Calculated properties

[r2SCAN] cubic La3AlO (Pm-3m, no. 221): bulk modulus B0 = 71 GPa